Simulation summary

- AlB3P4 [P-43m, no. 215], +1% uniaxial strain along [111]: PBE strain energy per atom 1.177 meV atom⁻¹, σ (uniaxial, tension positive) 2.687 GPa
- Al3GaS6 [R3], +1.5% uniaxial strain along [0001]: PBE strain energy per atom 1.834 meV atom⁻¹, σ (uniaxial, tension positive) 2.202 GPa
- half-Heusler LiMgP [F-43m, no. 216], +0.5% uniaxial strain along [110]: PET-OMat-S (machine-learned potential) strain energy per atom 0.139 meV atom⁻¹, σ (uniaxial, tension positive) 0.498 GPa
- brookite TiO2 [Pbca], -1% uniaxial strain along [001]: Buckingham (force field) strain energy per atom 0.691 meV atom⁻¹, σ (uniaxial, tension positive) -2.103 GPa
- MnCoNi6 [Pmm2], +1.5% uniaxial strain along [001]: PET-OMat-S (machine-learned potential) strain energy per atom 1.766 meV atom⁻¹, σ (uniaxial, tension positive) 3.393 GPa
- GaAlWO6 [P-421m, no. 113], -1% biaxial strain in the (001) plane: PBE strain energy per atom 2.872 meV atom⁻¹, average in-plane stress (tensile positive) -3.906 GPa
- Co3Ni2Si10 [C2/m, no. 12], +4.5% shear strain between [100] and [010]: MACE-MPA-0 (machine-learned potential) strain energy per atom 4.111 meV atom⁻¹, τ 2.239 GPa
- TaSbO5 [Pm], -4.5% biaxial strain in the (001) plane, other dimensions held: PBEsol strain energy per atom 57.88 meV atom⁻¹, average in-plane stress (tensile positive) -11.65 GPa
- CdZnS2 [P3m1, no. 156], +3% biaxial strain in the (10-10) plane, other dimensions held: PBEsol (remark: doubtful) strain energy per atom 17.12 meV atom⁻¹
- NaLi2Bi3S6 [C2/m, no. 12], -1.5% biaxial strain in the (010) plane: PBE strain energy per atom 2.659 meV atom⁻¹, average in-plane stress (tensile positive) -1.281 GPa
- Ba2SrTi3O9 [P4/mmm, no. 123], -1.5% uniaxial strain along [100]: r²SCAN strain energy per atom 2.593 meV atom⁻¹, σ (uniaxial, tension positive) -4.295 GPa
- Ti3CrMo2N6 [P-6, no. 174], -0.75% biaxial strain in the (0001) plane: SevenNet-0 (machine-learned potential) strain energy per atom 1.295 meV atom⁻¹, average in-plane stress (tensile positive) -2.564 GPa
- GaAlAsBi [R3m, no. 160], +0.5% biaxial strain in the (11-20) plane: PET-OMAD-S (machine-learned potential) strain energy per atom 0.427 meV atom⁻¹, average in-plane stress (tensile positive) 0.476 GPa
- RuNiCl6, 2D sheet, -0.5% biaxial strain in its plane: PBEsol strain energy per atom 0.599 meV atom⁻¹, mean normal membrane stress (tension positive) -0.307 N/m
- ZrTi3O8 [C222, no. 21], +3% biaxial strain in the (010) plane, other dimensions held: LDA+U strain energy per atom 31.36 meV atom⁻¹, average in-plane stress (tensile positive) 12.81 GPa
- In5PAs4 [I-4m2], +3% biaxial strain in the (001) plane: GFN1-xTB (tight binding) strain energy per atom 7.379 meV atom⁻¹, average in-plane stress (tensile positive) 1.399 GPa